First-principles data

transition-state theory on optB88-vdW//r2SCAN+rVV10 predicts that the reaction O-H* + AlMe2(OiPr) → O-AlMe(OiPr)* + CH4 (AlMe2(OiPr) = isopropoxodimethylaluminium) at a full inhibitor layer of bis(dimethylamino)dimethylsilane (bound by SiMe2(NMe2)2 + H* → SiC4H12N* + C2H7N; 2.1 per nm²) on non-crystalline SiO2 with 4.1 surface OH groups per square nanometer (supercell area 1.45 nm², p_gas = 10 Pa) (remark: not checked against measurements; one patch of a glass that a learned potential made; the slab has a lower form; with estimated vibrations) has a log10 of the rate constant of the reaction from the adsorbed state in s⁻¹ (250 °C) of 2.3. transition-state theory on ωB97M-V//r2SCAN+rVV10 gives the reaction [C5H13O2Si]* + Ru(tmm)(CO)3 → [C5H13O2Si]Ru(tmm)(CO)2* + CO (Ru(tmm)(CO)3 = tricarbonyl(trimethylenemethane)ruthenium) at a full inhibitor layer of trimethoxy(propyl)silane (bound by Si(nPr)(OMe)3 + H* → SiC5H13O2* + CH4O; 1.6 per nm²) on amorphous Ta2O5 with 4.7 OH per nm² (1.27 nm² cell, gas at 10 Pa) (remark: not checked against measurements; an unconfirmed saddle; one patch of a glass that a learned potential made; the slab has a lower form; with estimated vibrations) a log10 of the rate constant of the reaction from the adsorbed state in s⁻¹ (250 °C) of -3.2. transition-state theory on HSE06-D3(BJ)//r2SCAN+rVV10 gives the reaction [C2H3O2]* + AlMe2(OiPr) → Me* + [C2H3O2]AlMe(OiPr)* (AlMe2(OiPr) = isopropoxodimethylaluminium) at a full inhibitor layer of acetic acid (bound by AcOH + OH* → C2H3O2* + H2O; 5.4 per nm²), less one molecule per cell, on amorphous Al2O3 with 7.2 OH per nm² (1.11 nm² cell, gas at 10 Pa) (remark: not checked against measurements; an unconfirmed saddle; one patch of a glass that a learned potential made; the reference layer relaxed to a lower form; the slab has a lower form; with estimated vibrations) a log10 of the rate constant of the reaction from the adsorbed state in s⁻¹ (250 °C) of -6.0. transition-state theory on HSE06-D3(BJ)//r2SCAN+rVV10 gives the reaction O-[C3H9Si]* + HfCl4 → O-HfCl3* + [C3H9Si]Cl at a full inhibitor layer of (dimethylamino)trimethylsilane (bound by SiMe3(NMe2) + H* → SiC3H9* + C2H7N; 2.8 per nm²), less one molecule per cell, on Cu2O(100) with 5.6 bridging OH per 100 Å² (model for the native oxide on copper) (supercell area 1.43 nm², p_gas = 10 Pa) (remark: not checked against measurements; with estimated vibrations) a log10 of the rate constant of the reaction from the adsorbed state in s⁻¹ (250 °C) of -9.4. transition-state theory on ωB97M-V//r2SCAN+rVV10 gives the reaction O-[C3H9Si]* + HfCl4 → O-HfCl3* + [C3H9Si]Cl at a full inhibitor layer of (dimethylamino)trimethylsilane (bound by SiMe3(NMe2) + H* → SiC3H9* + C2H7N; 3.4 per nm²), less one molecule per cell, on amorphous TiO2 with 4.1 OH per nm² (1.46 nm² cell, gas at 10 Pa) (remark: not checked against measurements; one patch of a glass that a learned potential made; with estimated vibrations) a log10 of the rate constant of the reaction from the adsorbed state in s⁻¹ (250 °C) of -5.1. transition-state theory on rev-vdW-DF2//r2SCAN+rVV10 predicts that the reaction RuCp2 → C10H9Ru* + H* (by C-H scission, with the H going to the surface's N; RuCp2 = bis(cyclopentadienyl)ruthenium) at a full inhibitor layer of aniline (bound by aniline → C6H6N* + ½ H2; 4.5 per nm²) on bare TiN(100) (1.78 nm² cell, gas at 10 Pa) (remark: not checked against measurements; from a constrained structure, not a true saddle; its electronic state is in doubt; with estimated vibrations) has a log10 of the rate constant of the reaction from the adsorbed state in s⁻¹ (250 °C) of -33.1. transition-state theory on optB88-vdW//r2SCAN+rVV10 predicts that the reaction Mo(PhEt)2 → Mo(PhEt)* + PhEt* (Mo(PhEt)2 = bis(ethylbenzene)molybdenum) at a full inhibitor layer of butylphosphonic acid (bound by BuPO3H2 → PC4H10O3* + ½ H2; 5.9 per nm²) on bare Mo(110) surface (supercell area 1.54 nm², p_gas = 10 Pa) (remark: not checked against measurements; a structure isn't fully relaxed; a surface atom is drawn up, over an unknown barrier; from a constrained structure, not a true saddle; its electronic state is in doubt; with estimated vibrations) has a log10 of the rate constant of the reaction from the adsorbed state in s⁻¹ (250 °C) of -69.7. transition-state theory on rev-vdW-DF2//r2SCAN+rVV10 gives the reaction [C11H19O2]* + HfCp(NMe2)3 → NMe2* + [C11H19O2]Hf(C5H5)(NMe2)2* (HfCp(NMe2)3 = (cyclopentadienyl)tris(dimethylamido)hafnium) at a full inhibitor layer of 2,2,6,6-tetramethyl-3,5-heptanedione (enol) (bound by Hthd → C11H19O2* + ½ H2; 1.3 per nm²) on bare W(110) surface (supercell area 1.48 nm², p_gas = 10 Pa) (remark: not checked against measurements; from a constrained structure, not a true saddle; with estimated vibrations) a log10 of the rate constant of the reaction from the adsorbed state in s⁻¹ (250 °C) of -49.9. transition-state theory on HSE06-D3(BJ)//r2SCAN+rVV10 predicts that the reaction Si-H* + SiMe3(NMe2) → Si-NMe2* + SiHMe3 (SiMe3(NMe2) = (dimethylamino)trimethylsilane) on 4H-SiC(0001) slab with every top-layer silicon atom terminated by one hydrogen atom (supercell area 0.98 nm², p_gas = 10 Pa) (remark: r2SCAN+rVV10 missed its lab check on sticking probabilities; on the hexagonally stacked one of this polytype's two terraces; with estimated vibrations) has a log10 of the rate constant of the reaction from the adsorbed state in s⁻¹ (250 °C) of -21.9. transition-state theory on ωB97M-V//r2SCAN+rVV10 gives the reaction [C2H2N3]* + HfCp(NMe2)3 → NMe2* + [C2H2N3]Hf(C5H5)(NMe2)2 (HfCp(NMe2)3 = (cyclopentadienyl)tris(dimethylamido)hafnium) at a full inhibitor layer of 1,2,4-triazole (bound by triazole + NH2* → C2H2N3* + NH3; 3.4 per nm²), less one molecule per cell, on amorphous Si3N4 with 4.3 NH2 and 4.3 NH per nm² (1.16 nm² cell, gas at 10 Pa) (remark: not checked against measurements; a lower path may exist; its edge-sharing tetrahedra may be unusually reactive; one patch of a glass that a learned potential made; the slab has a lower form; with estimated vibrations) a log10 of the rate constant of the reaction from the adsorbed state in s⁻¹ (250 °C) of -10.9. transition-state theory on HSE06-D3(BJ)//r2SCAN+rVV10 predicts that the reaction O-H* + HfI4 → O-HfI3* + HI at a full inhibitor layer of (dimethylamino)trimethylsilane (bound by SiMe3(NMe2) + H* → SiC3H9* + C2H7N; 2.5 per nm²) on non-crystalline HfO2 with 6.7 surface OH groups per square nanometer (supercell area 1.19 nm², p_gas = 10 Pa) (remark: not checked against measurements; one patch of a glass that a learned potential made; with estimated vibrations) has a log10 of the rate constant of the reaction from the adsorbed state in s⁻¹ (250 °C) of -0.7. transition-state theory on HSE06-D3(BJ)//r2SCAN+rVV10 gives the reaction O-[C5H13O2Si]* + Ru(EtCp)2 → O-Ru(EtCp)* + [C5H13O2Si]EtCp* (Ru(EtCp)2 = bis(ethylcyclopentadienyl)ruthenium) at a full inhibitor layer of trimethoxy(propyl)silane (bound by Si(nPr)(OMe)3 + H* → SiC5H13O2* + CH4O; 2.3 per nm²), less one molecule per cell, on m-ZrO2(-111) hydroxylated with 4.5 bridging OH nm⁻² (supercell area 1.33 nm², p_gas = 10 Pa) (remark: not checked against measurements; with estimated vibrations) a log10 of the rate constant of the reaction from the adsorbed state in s⁻¹ (250 °C) of -26.6. transition-state theory on rev-vdW-DF2//r2SCAN+rVV10 gives the reaction Hf(OtBu)4 → C16H35HfO4* + H* (by C-H scission; Hf(OtBu)4 = tetrakis(tert-butoxo)hafnium) at a full inhibitor layer of butylphosphonic acid (bound by BuPO3H2 → PC4H10O3* + ½ H2; 5.4 per nm²), less one molecule per cell, on bare Cu(111) surface (supercell area 1.48 nm², p_gas = 10 Pa) (remark: not checked against measurements; a surface atom is drawn up, over an unknown barrier; from a constrained structure, not a true saddle; the inhibitors move aside, over an unknown barrier; the reference layer relaxed to a lower form; with estimated vibrations) a log10 of the rate constant of the reaction from the adsorbed state in s⁻¹ (250 °C) of -20.5. transition-state theory on optB88-vdW//r2SCAN+rVV10 predicts that the reaction Ru(PhEt)(Et-chd) → Ru(PhEt)* + Et-chd* (Ru(PhEt)(Et-chd) = (1-ethyl-1,4-cyclohexadiene)(ethylbenzene)ruthenium) at a full inhibitor layer of ethanol (bound by EtOH → C2H5O* + ½ H2; 5.7 per nm²) on bare Ru(0001) surface (supercell area 1.57 nm², p_gas = 10 Pa) (remark: not checked against measurements; from a constrained structure, not a true saddle; the inhibitors move aside, over an unknown barrier; with estimated vibrations) has a log10 of the rate constant of the reaction from the adsorbed state in s⁻¹ (250 °C) of -34.9. transition-state theory on optB88-vdW//r2SCAN+rVV10 predicts that the reaction MoCl5 → MoCl4* + Cl* at a full inhibitor layer of butanethiol (bound by BuSH + OH* → C4H9S* + H2O; 4.1 per nm²) on amorphous WO3, OH coverage 4.1 nm⁻² (native WOx model) (supercell area 1.46 nm², p_gas = 10 Pa) (remark: not checked against measurements; from a constrained structure, not a true saddle; one patch of a glass that a learned potential made; with estimated vibrations) has a log10 of the rate constant of the reaction from the adsorbed state in s⁻¹ (400 °C) of 12.9. transition-state theory on optB88-vdW//r2SCAN+rVV10 predicts that the reaction [C6H17N2Si]* + Ru(EtCp)2 → EtCp* + [C6H17N2Si]Ru(EtCp)* (Ru(EtCp)2 = bis(ethylcyclopentadienyl)ruthenium) at a full inhibitor layer of bis(dimethylamino)dimethylsilane (bound by SiMe2(NMe2)2 → SiC6H17N2* + ½ H2; 0.7 per nm²) on bare Co(0001) surface (supercell area 1.47 nm², p_gas = 10 Pa) (remark: not checked against measurements; from a constrained structure, not a true saddle; with estimated vibrations) has a log10 of the rate constant of the reaction from the adsorbed state in s⁻¹ (250 °C) of -5.8. transition-state theory on HSE06-D3(BJ)//r2SCAN+rVV10 gives the reaction SiHCl3 → SiHCl2* + Cl* (opening one of the surface's Si-Si bonds) on Si(100)-(2×1), with one H on each dimer atom (1.18 nm² cell, gas at 10 Pa) (remark: r2SCAN+rVV10 missed its lab check on sticking probabilities; a lower path may exist; with estimated vibrations) a log10 of the rate constant of the reaction from the adsorbed state in s⁻¹ (250 °C) of -10.9. transition-state theory on optB88-vdW//r2SCAN+rVV10 gives the reaction Ru(tmm)(CO)3 → Ru(tmm)(CO)2* + CO* (Ru(tmm)(CO)3 = tricarbonyl(trimethylenemethane)ruthenium) on bare Ir(111) surface (supercell area 1.02 nm², p_gas = 10 Pa) (remark: r2SCAN+rVV10 missed its lab check on sticking probabilities; the adsorbed molecule has a nearly broken bond) a log10 of the rate constant of the reaction from the adsorbed state in s⁻¹ (250 °C) of 6.5. transition-state theory on optB88-vdW//r2SCAN+rVV10 predicts that the reaction HfCl4 → HfCl3* + Cl* at a full inhibitor layer of acetylacetone (enol) (bound by Hacac + OH* → C5H7O2* + H2O; 2.5 per nm²) on disordered RuO2 layer on Ru(0001), with 3.8 OH per nm² (a model of ruthenium's native oxide) (1.57 nm² cell, gas at 10 Pa) (remark: not checked against measurements; its electronic state is in doubt; one patch of a glass that a learned potential made; with estimated vibrations) has a log10 of the rate constant of the reaction from the adsorbed state in s⁻¹ (250 °C) of 3.5. transition-state theory on HSE06-D3(BJ)//r2SCAN+rVV10 predicts that the reaction O-H* + HfCl4 → O-HfCl3* + HCl at a full inhibitor layer of 3-hexyne (bound by hexyne + H* → C6H11*; 2.7 per nm²) on a-MoO3 with 4.1 OH/nm² (Mo native oxide model) (supercell area 1.46 nm², p_gas = 10 Pa) (remark: not checked against measurements; from a constrained structure, not a true saddle; one patch of a glass that a learned potential made; the products lie above the transition state; with estimated vibrations) has a log10 of the rate constant of the reaction from the adsorbed state in s⁻¹ (250 °C) of 4.5.